Simulation summary

compound & space group & system & functional & remark & result \\
\hline
chalcopyrite copper aluminium ditelluride & - & Ni$_\text{Cu}$, substitution level 1/8 & r²SCAN & - & a-axis lattice constant 6.032 Å; lattice parameter c 12.00 Å; mean dopant-site bond length (CN = 4) 2.530 Å; relative variation of the volume per atom -0.410 % \\
CaIn2PbBr6 & R3 & - & r²SCAN & - & a-axis lattice constant 8.030 Å; lattice parameter c 19.85 Å; mass density 4.298 g cm⁻³; mean nearest-neighbour (NN) spacing 2.991 Å; average distance from In to its 6 nearest neighbors 3.343 Å \\
Rb$_2$CdGe & #63 & - & r²SCAN & - & a-axis lattice constant 11.01 Å; b lattice parameter 8.359 Å; lattice parameter c 6.491 Å \\
Ti$_5$TaCo$_6$ & - & (010)-oriented film, ~12 Å thick ({110} of the parent cubic lattice) & PBEsol & - & a-axis lattice constant 4.182 Å; b lattice parameter 5.919 Å; mean nearest-neighbour (NN) spacing 2.491 Å; vertical distance between the top and bottom atoms 10.61 Å \\
TaW6 & I4/mmm & V substituting for W (site 3 of 3), 1 in 30 & PBEsol & - & a-axis lattice constant 3.162 Å; lattice parameter c 22.19 Å; mean dopant-site bond length (CN = 8) 2.715 Å; relative variation of the volume per atom -0.451 % \\
delafossite YCuO$_2$ & #166 & Br$_\text{O}$, substitution level 1/14 & r²SCAN & - & a-axis lattice constant 3.553 Å; lattice parameter c 17.24 Å; average nearest-neighbor distance at the doped site 2.141 Å; relative variation of the volume per atom 2.633 % \\
strontium aluminum niobate & #225 & Ga$_\text{Nb}$, substitution level 1/4 & r²SCAN & - & a-axis lattice constant 7.771 Å; mean dopant-site bond length (CN = 6) 1.985 Å; relative variation of the volume per atom -0.629 % \\
La$_8$SnSb$_3$Te$_4$ & #166 & - & r²SCAN & - & a-axis lattice constant 9.253 Å; lattice parameter c 22.66 Å \\
ScCo$_4$Au & #216 & Ga$_\text{Au}$, substitution level 1/4 & r²SCAN & - & a-axis lattice constant 6.818 Å; mean dopant-site bond length (CN = 16) 2.843 Å; relative variation of the volume per atom -0.841 % \\
sapphire (aluminum(III) oxide) & - & Au$_\text{Al}$, substitution level 1/16 & r²SCAN & - & a-axis lattice constant 4.812 Å; lattice parameter c 13.11 Å; mean dopant-site bond length (CN = 6) 2.133 Å; relative variation of the volume per atom 3.381 % \\
alpha-cristobalite silicon(IV) oxide & - & Se$_\text{Si}$, substitution level 1/8 & HSE06 & - & a-axis lattice constant 4.965 Å; lattice parameter c 7.371 Å; mean dopant-site bond length (CN = 4) 1.809 Å; relative variation of the volume per atom -0.358 % \\
Pu$_3$Si$_2$ & #127 & Ga$_\text{Si}$, substitution level 1/12 & PBEsol & - & a-axis lattice constant 7.352 Å; lattice parameter c 4.011 Å; average nearest-neighbor distance at the doped site 2.442 Å; relative variation of the volume per atom 0.568 % \\
KNbO3 & Pm & Al substituting for Nb, 1 in 8 & PBEsol & doubtful: the cells may differ in a second way, such as a distortion that only some of them made, so their differences needn't come from the stated change & a-axis lattice constant 3.993 Å; b lattice parameter 3.965 Å; lattice parameter c 3.968 Å \\
SrRh$_2$Ga$_2$ & #67 & - & r²SCAN & - & a-axis lattice constant 6.174 Å; b lattice parameter 6.179 Å; lattice parameter c 9.955 Å \\
SnHfSi2O7 & C2 & Ge substituting for Si, 16.7% Ge & HSE06 & - & a-axis lattice constant 7.047 Å; b lattice parameter 8.735 Å; lattice parameter c 4.695 Å; mean dopant-site bond length (CN = 4) 1.745 Å; relative variation of the volume per atom 1.286 % \\
Ca$_3$Al$_3$Si$_2$SbO$_{14}$ & #150 & N$_\text{O}$ (next to 1 Al and 1 Si), substitution level 1/42 & HSE06 & - & a-axis lattice constant 8.042 Å; lattice parameter c 4.924 Å; mean dopant-site bond length (CN = 2) 1.794 Å; relative variation of the volume per atom 0.539 % \\